First-principles data

Crystal  Symmetry  System  Functional  Remark  Result
PbGe9  Imm2  -4.5% uniaxial strain along [100]  GGA-PBE  -  lattice parameter along the a axis 3.967 Å; lattice constant b 20.93 Å; c-axis length 6.017 Å; ρ_calc 5.722 g/cm³; average nearest-neighbor distance 2.505 Å; minimum first-shell coordination distance d_min of Pb 2.698 Å
AsAlN2  P3m1  -  GGA-PBEsol  doubtful: the gap is so narrow that the bands may be crossed or inverted  calculated direct gap Eg,dir 0.553 eV
ReMoS2Se2  No. 156  -  vdW-DF-C09  -  enthalpy of formation -0.60 eV per atom
YGaN2  No. 156  -  PET-OMAD-S (machine-learned potential)  -  stiffness matrix element C44 9.56 GPa; Hill-averaged Poisson ratio 0.412; longitudinal wave velocity of the polycrystalline aggregate 5.468 km s⁻¹; polycrystalline shear wave velocity 2.111 km s⁻¹; θD from elastic constants 291.7 K